r2SCAN+rVV10//rev-vdW-DF2 run on SiH2Cl(ads) on Si-terminated t-MoSi2(112) (Br precoverage = 6.5 nm⁻²), 1.24 nm² cell (remark: the same calculation in rev-vdW-DF2 missed its lab check on clean surfaces; the surface itself rearranges; the layer rearranges into a higher form than its reference, and a lower one may exist; an adsorbed state may be short-lived; the layer has a lower arrangement that the search missed) finished: adsorption energy penalty vs. the clean surface (positive = weaker binding) = 0.83 eV
r2SCAN+rVV10//rev-vdW-DF2 run on Co(EtCp)2 adsorbed on Si-terminated CoSi2(111) precovered with 6.1 Co per nm², 1.49 nm² cell (remark: the same calculation in rev-vdW-DF2 missed its lab check on clean surfaces; may include the slab's own magnetism; includes a transfer of charge that depends on the cell, and is probably overstated; it binds differently on the clean surface) finished: adsorption energy penalty vs. the clean surface (positive = weaker binding) = 0.04 eV
optB88-vdW//rev-vdW-DF2 run on CoH(PF3)4 adsorbed on Co/Si-terminated CoSi(100) precovered with 20.5 Co per nm², 1.56 nm² cell (remark: the same calculation in rev-vdW-DF2 missed its lab check on clean surfaces; it may split as it lands; it binds differently on the clean surface) finished: adsorption energy penalty vs. the clean surface (positive = weaker binding) = -0.09 eV
RPBE//rev-vdW-DF2 run on CH3 adsorbed on Ir(211) precovered with 1.6 (MeCp) per nm², 1.82 nm² cell (remark: the same calculation in rev-vdW-DF2 missed its lab check on clean surfaces; the clean surface's cell may differ in width) finished: adsorption energy penalty vs. the clean surface (positive = weaker binding) = 0.15 eV